Calculated properties

- Ti8C5 (R-3m, #166): DFT-PBEsol calculated band gap 0.00 eV